First-principles data

RaCo3V2O8(OH)2 (space group R-3m) by r²SCAN+U → density of states effective mass for electrons 3.2 m0, electron effective density of states (Nc) at 300 K 1.4e+20 cm⁻³, energy offset of the next same-spin conduction band 0.00 eV, exchange splitting between the conduction band minima of the two spin channels 0.09 eV, hole mass 2.0 m0, m_h* (DOS) 2.1 m0
RbYFeBr6 (space group C2) by r²SCAN+U+rVV10 → density of states effective mass for electrons 19 m0, electron effective density of states (Nc) at 300 K 2e+21 cm⁻³, energy offset of the next same-spin conduction band 0.22 eV, m_h* (DOS) 15 m0, valence-band effective DOS at 300 K 1.4e+21 cm⁻³, valence-band separation E_v1 − E_v2 within the VBM spin channel 0.34 eV
rhombohedral CsAg2F6 (cesium silver fluoride) (space group R-3) by r²SCAN → density of states effective mass for electrons 15 m0, electron effective density of states (Nc) at 300 K 1.5e+21 cm⁻³, CB1–CB2 separation 0.00 eV, hole mass 3.6 m0, m_h* (DOS) 14 m0, valence-band effective DOS at 300 K 1.3e+21 cm⁻³
RbTlHgBr4 (space group P21/m) by r²SCAN+rVV10 → density of states effective mass for electrons 1.9 m0, electron effective density of states (Nc) at 300 K 6.6e+19 cm⁻³, CB1–CB2 separation 0.14 eV, hole mass 3.4 m0, m_h* (DOS) 7.0 m0, valence-band effective DOS at 300 K 4.6e+20 cm⁻³
orthorhombic Rb5HCl4 (space group Immm) by r²SCAN+rVV10 → density of states effective mass for electrons 0.98 m0, electron effective density of states (Nc) at 300 K 2.4e+19 cm⁻³, CB1–CB2 separation 0.58 eV, hole mass 4.0 m0, m_h* (DOS) 4.5 m0, valence-band effective DOS at 300 K 2.4e+20 cm⁻³
Ag3TeS3Br (space group R3m) by r²SCAN+rVV10 → density of states effective mass for electrons 0.28 m0, electron effective density of states (Nc) at 300 K 3.7e+18 cm⁻³, CB1–CB2 separation 0.29 eV, hole mass 1.8 m0, m_h* (DOS) 1.6 m0, valence-band effective DOS at 300 K 5.1e+19 cm⁻³
ZrMo2O8 (space group P-3m1) by r²SCAN+rVV10 → density of states effective mass for electrons 2.4 m0, electron effective density of states (Nc) at 300 K 9.1e+19 cm⁻³, CB1–CB2 separation 0.00 eV, hole mass 3.9 m0, m_h* (DOS) 12 m0, valence-band effective DOS at 300 K 1e+21 cm⁻³
rhombohedral Ba7Ge(BO3)6 (space group R-3) by r²SCAN → density of states effective mass for electrons 0.63 m0, electron effective density of states (Nc) at 300 K 1.3e+19 cm⁻³, CB1–CB2 separation 1.04 eV, hole mass 12 m0, m_h* (DOS) 16 m0, valence-band effective DOS at 300 K 1.6e+21 cm⁻³
hexagonal ammonium chloride (space group P63mc) by r²SCAN+rVV10 → density of states effective mass for electrons 0.57 m0, electron effective density of states (Nc) at 300 K 1.1e+19 cm⁻³, CB1–CB2 separation 1.82 eV, hole mass 41 m0, m_h* (DOS) 41 m0, valence-band effective DOS at 300 K 6.7e+21 cm⁻³
MgMnVO4 (space group C2221) by r²SCAN+U → density of states effective mass for electrons 13 m0, electron effective density of states (Nc) at 300 K 1.2e+21 cm⁻³, energy offset of the next same-spin conduction band 0.00 eV, hole mass 40 m0, m_h* (DOS) 17 m0, valence-band effective DOS at 300 K 1.8e+21 cm⁻³
AlI2Cl (space group Cm) by r²SCAN+rVV10 → density of states effective mass for electrons 2.1 m0, electron effective density of states (Nc) at 300 K 7.7e+19 cm⁻³, CB1–CB2 separation 1.19 eV, hole mass 1.0 m0, m_h* (DOS) 2.4 m0, valence-band effective DOS at 300 K 9.4e+19 cm⁻³
C10H24Ga2I6P2 (space group P-1) by r²SCAN+rVV10 → density of states effective mass for electrons 2.7 m0, electron effective density of states (Nc) at 300 K 1.1e+20 cm⁻³, CB1–CB2 separation 0.01 eV, hole mass 4.0 m0, m_h* (DOS) 6.5 m0, valence-band effective DOS at 300 K 4.2e+20 cm⁻³